Cs2O12Te3Tm in R-3m
functional: DFT (r2SCAN)
net spin magnetic moment with spin-orbit coupling, excluding 4f moments: 1.00 μB per formula unit